DFT results

Within r2SCAN on HSE06 geometries, a missing O atom adjacent to Ga substituting for Al in θ-aluminum oxide (charge -1, spin 1/2, on the Al site with 4 O at a mean 1.77 Å and the O site with 3 Al at a mean 1.79 Å, about C1 symmetry, nucleus: Ga with 3 O at 1.91 to 1.99 Å and 1 Al at 2.42 Å, part of the defect, 3.11 Å from the atom with the most spin) is found to have a ⁶⁹Ga nuclear quadrupole coupling eQV_zz/h of -47.6 MHz and an atomic spin population (Voronoi partitioning) of 0.158 electrons.